Calculated properties

CaSi2 in R-3m, rhombohedral, Si interstitial, lowest-energy non-dumbbell interstitial found, in an open site by r²SCAN + dilute-defect thermodynamics (remark: not checked against measurements) → apparent defect formation energy at 300 °C, stoichiometric composition 2.43 eV, effective formation energy at 300 °C with 0.2 at.% excess Ca 3.41 eV, effective formation energy at 300 °C with 0.2 at.% excess Si 1.93 eV
Pd2Si in P-62m, hexagonal, Si on the Pd site, mult. 3, site sym. m2m, lowest such form obtained by RPBE + dilute-defect thermodynamics (remark: not checked against measurements; the crystal distorts easily, so it may depend on the cell) → apparent defect formation energy at 300 °C, stoichiometric composition 1.80 eV, effective formation energy at 300 °C with 0.2 at.% excess Pd 3.24 eV, effective formation energy at 300 °C with 0.2 at.% excess Si 0.98 eV